When Mo_In in InN (charge state +3) is calculated with r2SCAN, the on-site force constant of Mo along the softest direction is 37.0 eV/Å², the middle eigenvalue of the on-site force-constant matrix of Mo is 37.9 eV/Å² and the on-site force constant of Mo along the stiffest direction is 37.9 eV/Å².